HfCo2Al5 [I4/mmm], (100) surface, 5.9 Å film; HSE06 (remark: doubtful: it includes the strain energy of another functional's geometry); surface energy σ 2.31 J/m2